Calculated properties

Formula & Symmetry & Case & Functional & Result \\
\hline
rhombohedral ZnMgGe$_{2}$O$_{6}$ & R3, No. 146 & under biaxial strain of +2% in the (0001) plane, other dimensions fixed & MACE-MPA-0 (machine-learned potential) & energy relative to the unstrained structure 11.07 meV atom⁻¹; ⟨σ$_{∥}$⟩ (tension positive) 8.318 GPa \\
monoclinic Bi$_{2}$Sb$_{2}$Se$_{3}$Te$_{3}$ & Pm, No. 6 & under +1.5% shear between [100] and [010] & DFT (LDA) & energy relative to the unstrained structure 0.662 meV atom⁻¹; shearing stress 0.480 GPa \\